ωB97M-V/SMD//B3LYP-D4 run on aqueous Ga(OH)2(H2O)-NHGa(OH)2(H2O) + HCl reaction (Ga–N cleavage, GaN cluster model), 3 extra explicit H2O, [preassociated etchant] = 1 M, via initial coordination of the entering group to the metal (remark: this method missed its lab check; includes the metal's uptake of water; the metal may hold too few waters; forms with a further bridge, which can be much lower, were left out) finished: ΔG of the reactant complex vs. separated reactants (25 °C) = -22.5 kJ mol⁻¹, ΔG of the intermediate vs. separated reactants (bond intact, new ligand other than H2O on the metal, 25 °C) = -53.0 kJ mol⁻¹, free energy of the second transition state (Ga–N bond breaking) relative to the isolated reactants at 25 °C = 1.3 kJ mol⁻¹, Gibbs free energy of the product complex relative to the separated reactants at 25 °C = -62.8 kJ mol⁻¹
PBE0-D3(BJ)/SMD//B3LYP-D4 run on aqueous cleavage of the Si-O bond of Si(OH)2F-OSiH3 (a cluster model of SiO2) by water (helped by NH4⁺), microsolvated by 3 extra waters, 1 mol/L etchant, associative route (remark: this method missed its lab check) finished: ΔG of the reactant complex vs. separated reactants (25 °C) = 9.9 kJ mol⁻¹, ΔG of TS1 for Si-O bond formation at 25 °C with respect to the separate reactants = 51.7 kJ mol⁻¹, relative Gibbs energy of intermediate 1 (adduct, 25 °C, separated reactants = 0) = 41.7 kJ mol⁻¹, ΔG(IM2) relative to isolated reactants (adduct, T = 25 °C) = 53.5 kJ mol⁻¹, G(INT3, adduct) − G(separated reactants) at 25 °C = 52.7 kJ mol⁻¹, free energy of the Si–O bond-breaking transition state TS4 relative to the isolated reactants at 25 °C = 60.0 kJ mol⁻¹
ωB97M-V/SMD//B3LYP-D4 run on aqueous cleavage of the Si-Si bond of Si(BH3⁻)(SiH3)(OH)-SiH3 (a cluster model of silicon with boron) by HF2⁻, adduct-free direct pathway, 1 M etchant, 3 added explicit waters (remark: this method missed its lab check; continuum solvation is poor at so high a charge) finished: ΔG of the reactant complex vs. separated reactants (25 °C) = 22.3 kJ mol⁻¹, Gibbs energy at 25 °C of transition state 1 (Si–F formation with Si–Si scission) with respect to the infinitely separated reactants = 83.7 kJ mol⁻¹, Gibbs free energy of the intermediate (bond cleaved, new group on the central atom) relative to the separated reactants at 25 °C = 56.9 kJ mol⁻¹, free energy at 25 °C of the second activated complex (3 hydrogen transfers) relative to the sum of the individual reactant free energies = 62.3 kJ mol⁻¹, Gibbs free energy of the product complex relative to the separated reactants at 25 °C = -77.6 kJ mol⁻¹
LC-ωPBE-D3(BJ)/SMD//B3LYP-D4 run on cleavage of the Si–Ge bond by aqueous F⁻ in the SiH(SiH3)2-GeH3 cluster model of SiGe, microsolvated by 3 extra waters, 1 mol/L etchant, associative route (remark: this method missed its lab check) finished: ΔG of the reactant complex vs. separated reactants (25 °C) = 33.9 kJ mol⁻¹, ΔG of TS1 for Si-F bond formation at 25 °C with respect to the separate reactants = 67.1 kJ mol⁻¹, relative Gibbs energy of intermediate 1 (adduct, 25 °C, separated reactants = 0) = 64.1 kJ mol⁻¹, G(INT2) − G(separated reactants) at 25 °C (bond broken, new group on the center) = 105.2 kJ mol⁻¹, free energy of the third transition state (Si–O bond forming, hydrogen transfer) with respect to the isolated reactants at 25 °C = 111.3 kJ mol⁻¹, Gibbs free energy of the product complex relative to the separated reactants at 25 °C = 8.6 kJ mol⁻¹
ωB97M-V/SMD//B3LYP-D4 run on cleavage of the Si–F bond in Si(SiH3)3–F (a cluster model of halogen-etched silicon) by NH3 in aqueous solution, microsolvated by 3 extra waters, 1 mol/L etchant, associative route (remark: this method missed its lab check) finished: ΔG of the reactant complex vs. separated reactants (25 °C) = 24.5 kJ mol⁻¹, ΔG of TS1 for Si-N bond formation at 25 °C with respect to the separate reactants = 45.5 kJ mol⁻¹, ΔG_IM relative to the sum of the isolated reactants (adduct intermediate, T = 25 °C) = 24.0 kJ mol⁻¹, free energy of the second transition state (Si–F bond breaking) relative to the isolated reactants at 25 °C = 76.2 kJ mol⁻¹, Gibbs free energy of the product complex relative to the separated reactants at 25 °C = 59.4 kJ mol⁻¹
ωB97M-V/SMD//B3LYP-D4 run on aqueous cleavage of the Si-Si bond of SiF-Si across the dimer of a nine-atom cage cut from Si(100) and capped with H (a cluster model of silicon) by HF, microsolvated by 3 extra waters, 1 mol/L etchant, associative route (remark: this method missed its lab check) finished: ΔG of the reactant complex vs. separated reactants (25 °C) = 30.2 kJ mol⁻¹, ΔG‡(TS1) vs. separated reactants (Si–F formation + H transfer, 25 °C) = 51.4 kJ mol⁻¹, relative Gibbs energy of intermediate 1 (adduct, 25 °C, separated reactants = 0) = 45.5 kJ mol⁻¹, ΔG(separated reactants → TS2) for Si–Si bond cleavage at 25 °C = 66.5 kJ mol⁻¹, G(INT2) − G(separated reactants) at 25 °C (bond broken, new group on the center) = 59.8 kJ mol⁻¹, Gibbs free energy of the product complex relative to the separated reactants at 25 °C = -81.0 kJ mol⁻¹
PBE0-D3(BJ)/SMD//B3LYP-D4 run on cleavage of the Ge–O bond by HF in water for the GeF3-OSiH3 cluster model of oxidized SiGe, microsolvated by 3 extra waters, 1 mol/L etchant, associative route (remark: this method missed its lab check) finished: ΔG of the reactant complex vs. separated reactants (25 °C) = 35.3 kJ mol⁻¹, relative Gibbs energy of intermediate 1 (adduct, 25 °C, separated reactants = 0) = -11.6 kJ mol⁻¹, ΔG_TS2 (Ge-F bond forming + H transfer, T = 25 °C, relative to the free reactants) = 6.0 kJ mol⁻¹, ΔG(IM2) relative to isolated reactants (adduct, T = 25 °C) = -30.9 kJ mol⁻¹, G(INT3, adduct) − G(separated reactants) at 25 °C = -39.3 kJ mol⁻¹, ΔG of adduct intermediate IM4 with respect to the separate reactants at 25 °C = -15.7 kJ mol⁻¹
ωB97M-V/SMD//B3LYP-D4 run on the aqueous cleavage of the Ge-O bond of Ge(OH)3-OGeH3 (a cluster model of GeO2) by HF, 3 further explicit waters, etchant at 1 mol/L, associative path (remark: this method missed its lab check) finished: ΔG of the reactant complex vs. separated reactants (25 °C) = 19.3 kJ mol⁻¹, relative Gibbs free energy of TS1 (Ge-F bond forming and 2 H transfers, 25 °C, separated reactants set to zero) = 43.2 kJ mol⁻¹, relative Gibbs energy of intermediate 1 (adduct, 25 °C, separated reactants = 0) = 20.8 kJ mol⁻¹, ΔG(IM2) relative to isolated reactants (adduct, T = 25 °C) = 7.5 kJ mol⁻¹, ΔG‡ for Ge-O bond cleavage via TS3 measured from the separated reactants at 25 °C = 23.7 kJ mol⁻¹, Gibbs free energy of the product complex relative to the separated reactants at 25 °C = 19.1 kJ mol⁻¹
ωB97M-V/C-PCM//B3LYP-D4 run on Si–Cl bond cleavage in SiH3-Cl by OH⁻ in aqueous solution, adduct-free direct pathway, 1 M etchant, 3 added explicit waters (remark: this method missed its lab check) finished: ΔG of the reactant complex vs. separated reactants (25 °C) = 37.9 kJ mol⁻¹, Gibbs free energy of the product complex relative to the separated reactants at 25 °C = -102.2 kJ mol⁻¹
ωB97M-V/SMD//B3LYP-D4 run on aqueous cleavage of the Al-O bond of [Al(OH)3-OSi(OH)3]⁻ (a cluster model of a silicate of Al) by water, extra explicit H2O: 3, medium: pure water, reaction: hydrolysis (remark: this method missed its lab check; includes the metal's uptake of water; the metal may hold too few waters; forms with a further bridge, which can be much lower, were left out) finished: ΔG of the reactant complex vs. separated reactants (25 °C) = -0.2 kJ mol⁻¹, Gibbs energy of the transition state relative to the separated reactants (Al-O breaks and 2 H transfers, 25 °C) = 72.9 kJ/mol, Gibbs free energy of the product complex relative to the separated reactants at 25 °C = 18.3 kJ mol⁻¹
r2SCAN-D4/SMD//B3LYP-D4 run on aqueous oxidation of the Si-Si bond of Si(OSiH3)(SiH3)2-SiH3 (a cluster model of silicon under its native oxide) by H2O2, microsolvated by 3 additional H2O, c(etchant) = 1 mol/L, oxidation in multiple steps (remark: this method missed its lab check) finished: ΔG of the reactant complex vs. separated reactants (25 °C) = 28.9 kJ mol⁻¹, ΔG_IM relative to the sum of the isolated reactants (adduct intermediate, T = 25 °C) = 72.2 kJ mol⁻¹, second transition-state free energy at 25 °C for silicon–oxygen bond formation with hydrogen transfer and cleavage of the Si–Si and O–O bonds, referenced to infinitely separated reactants = 60.5 kJ mol⁻¹, Gibbs free energy of the product complex relative to the separated reactants at 25 °C = -478.3 kJ mol⁻¹
PBE0-D3(BJ)/SMD//B3LYP-D4 run on aqueous cleavage of the Si-Si bond of Si(OH)-Si across the dimer of a nine-atom cage cut from Si(100) and capped with H (a cluster model of silicon) by HF, microsolvated by 3 extra waters, 1 mol/L etchant, associative route (remark: this method missed its lab check) finished: ΔG of the reactant complex vs. separated reactants (25 °C) = 14.7 kJ mol⁻¹, relative Gibbs energy of intermediate 1 (adduct, 25 °C, separated reactants = 0) = 55.9 kJ mol⁻¹, ΔG(separated reactants → TS2) for Si–Si bond cleavage at 25 °C = 62.8 kJ mol⁻¹, G(INT2) − G(separated reactants) at 25 °C (bond broken, new group on the center) = 51.5 kJ mol⁻¹, Gibbs free energy change at 25 °C from the separated reactants to the third transition state (2 H transfers) = 48.6 kJ mol⁻¹, Gibbs free energy of the product complex relative to the separated reactants at 25 °C = -65.0 kJ mol⁻¹
DLPNO-CCSD(T)/CBS//B3LYP-D4 plus ωB97M-V/SMD solvation run on H3O⁺-mediated Si–O bond hydrolysis in Si(OH)3–OSiH3 (SiO2 cluster model) in aqueous solution, no further explicit waters, etchant at 1 mol/L, associative path (remark: this method missed its lab check; with so few waters the separated reactants lie too high, so the etchant seems too reactive) finished: ΔG of the reactant complex vs. separated reactants (25 °C) = 5.7 kJ mol⁻¹, ΔG of TS1 for Si-O bond formation at 25 °C with respect to the separate reactants = 79.7 kJ mol⁻¹, ΔG_IM relative to the sum of the isolated reactants (adduct intermediate, T = 25 °C) = 54.4 kJ mol⁻¹, free energy of the second transition state (Si–O bond breaking) relative to the isolated reactants at 25 °C = 68.1 kJ mol⁻¹, Gibbs free energy of the product complex relative to the separated reactants at 25 °C = 35.6 kJ mol⁻¹
ωB97M-V/SMD//B3LYP-D4 run on the aqueous cleavage of the Si-Sn bond of SiH3-SnH3 (a cluster model of SiGeSn) by water, 3 further explicit waters, in pure water, direct path with no adduct (remark: this method missed its lab check) finished: ΔG of the reactant complex vs. separated reactants (25 °C) = 21.4 kJ mol⁻¹, free energy of TS1 with respect to the isolated reactants at 25 °C (Si–O bond forming, Si–Sn bond breaking, hydrogen transfer) = 76.5 kJ mol⁻¹, Gibbs free energy of the intermediate (bond cleaved, new group on the central atom) relative to the separated reactants at 25 °C = 60.6 kJ mol⁻¹, free energy at 25 °C of the second activated complex (2 hydrogen transfers) relative to the sum of the individual reactant free energies = 70.3 kJ mol⁻¹, Gibbs free energy of the product complex relative to the separated reactants at 25 °C = -34.7 kJ mol⁻¹
r2SCAN-D4/SMD//B3LYP-D4 run on HF2⁻-induced splitting of GeH3-SnH3 (GeSn model cluster) at its Ge–Sn bond under aqueous conditions, adduct-free direct pathway, 1 M etchant, 3 added explicit waters (remark: this method missed its lab check) finished: ΔG of the reactant complex vs. separated reactants (25 °C) = 28.7 kJ mol⁻¹, Gibbs energy of the first intermediate relative to the separated reactants (with the bond broken and a new group on the center, 25 °C) = 95.4 kJ/mol, G(INT2) − G(separated reactants) at 25 °C (bond broken, new group on the center) = 104.3 kJ mol⁻¹, ΔG(TS3, H transfer) vs. separated reactants at 25 °C = 117.0 kJ mol⁻¹, Gibbs free energy of the product complex relative to the separated reactants at 25 °C = 47.3 kJ mol⁻¹
r2SCAN-D4/SMD//B3LYP-D4 run on the aqueous oxidation of the Si-Ge bond of SiH(GeH3)(OH)-GeH3 (a cluster model of SiGe) by H2O2, 3 further explicit waters, etchant at 1 mol/L, multistep oxidation (remark: this method missed its lab check) finished: ΔG of the reactant complex vs. separated reactants (25 °C) = 19.2 kJ mol⁻¹, relative Gibbs energy of intermediate 1 (adduct, 25 °C, separated reactants = 0) = 61.1 kJ mol⁻¹, ΔG(IM2) relative to isolated reactants (adduct, T = 25 °C) = 39.6 kJ mol⁻¹, Gibbs energy of the third transition state relative to the separated reactants (Ge-O forms, Si-Ge breaks, O-O breaks and H transfer, 25 °C) = 48.4 kJ/mol, Gibbs free energy of the product complex relative to the separated reactants at 25 °C = -431.0 kJ mol⁻¹